DFT results

4H-SiC, H–P complex (Hᵢ–P_{C}), on the quasi-cubic site of C, net spin 1 μB at charge +1 and 0 μB at charge 0, in a metastable form at charge +1 by HSE06 + one-dimensional multiphonon theory (remark: one charge is never the lowest (negative U); other routes probably dominate; such values missed their lab check badly, and real capture can be far faster) -> σ_n (direct multiphonon, 300 K, q = +1) 7e-22 cm², σ_n (direct multiphonon, 150 K, q = +1) 4.1e-22 cm², σ_n (direct multiphonon, 450 K, q = +1) 2.9e-21 cm², C_n (300 K, direct multiphonon capture, defect charge q = +1 before capture) 1.4e-14 cm³/s, local Arrhenius activation energy of the electron-capture cross-section σ_n at about 300 K, trap charge +1 before capture 0.06 eV
sapphire (Al₂O₃), vacancy–C complex (VO–CO), net spin 0 μB at charge +2 and 1 μB at charge +1, in a metastable form at charge +2 by r2SCAN + one-dimensional multiphonon theory with HSE06 coupling (remark: a lower electronic state was found; the carrier changes its orbital on the way; one vibration describes it poorly; such values missed their lab check badly, and real capture can be far faster) -> hole trapping cross-section at 300 K, direct multiphonon mechanism, trap charge +1 before capture 5.2e-21 cm²
HfO2 [Pca21], C on O's site, on the O site with 3 Hf neighbours at a mean 2.10 Å, net spin 0 μB at charge 0 and 1 μB at charge -1, in a metastable form at charge -1 by r2SCAN + one-dimensional multiphonon theory with HSE06 coupling (remark: a lower electronic state was found; one vibration describes it poorly; from an extrapolated curve; such values missed their lab check badly, and real capture can be far faster) -> σ_n (direct multiphonon, 300 K, q = 0) 7.6e-15 cm²
β-Ga₂O₃ [C2/m], vacancy–Zr complex (VGa–ZrGa), on the Ga site with 4 O neighbours at a mean 1.84 Å and the Ga site with 4 O neighbours at a mean 1.84 Å, net spin 2 μB at charge +2 and 1 μB at charge +1 by DD-r2SCAN + one-dimensional multiphonon theory with HSE06 coupling (remark: the same atoms are lower as another defect; one charge is never the lowest (negative U); the pair isn't bound at some charges; the carrier changes its orbital on the way; one vibration describes it poorly; the host also self-traps holes; from an extrapolated curve; other routes probably dominate; the repulsion is overstated; such values missed their lab check badly, and real capture can be far faster) -> hole trapping cross-section at 300 K, direct multiphonon mechanism, trap charge +1 before capture 2.6e-20 cm²
InGaZnO4 [P2/m], Al on Ga's site next to a vacancy of Zn, with its cations ordered, net spin 1 μB at charge -1 and 0 μB at charge -2 by HISS + one-dimensional multiphonon theory with HSE06 coupling (remark: one charge is never the lowest (negative U); the carrier changes its orbital on the way; such values missed their lab check badly, and real capture can be far faster) -> σ_n (direct multiphonon, 300 K, q = -1) 1.7e-19 cm²